Compound, Symmetry, Functional, Permittivity at 633 nm (ε1), Permittivity at 633 nm (ε2)
intermetallic LaYRh4Sn2, P-6m2, r2SCAN, -3.4, 17